Calculated properties

crystal & space group & case & method & remark & ω$_{max}$(Γ) [cm⁻¹] \\
\hline
ordered Hf$_{0.25}$Zr$_{0.75}$Br$_{2}$ & R3m & constrained to the HfZr$_{3}$Cl$_{8}$ lattice & SevenNet-0+D3(BJ) (machine-learned potential) & without LO-TO splitting & 247 \\